Computed values

Compound  Symmetry  Functional  Result
Bi2MgSnO6  R3, #146  r²SCAN shifted to the HSE06 gap  long-wavelength limit of the optical refractive index n_∞ 2.22; ion-clamped dielectric constant 4.95; 589 nm refractive index 2.30; Δn (long-wavelength limit) 0.040; birefringence at 589 nm 0.052; V-number 22
KCeIn2Br6  R3, #146  r²SCAN+U shifted to the HSE06 gap  refractive index perpendicular to the c axis at 589 nm 1.84; refractive index for 589 nm light polarised parallel to the c-axis 1.82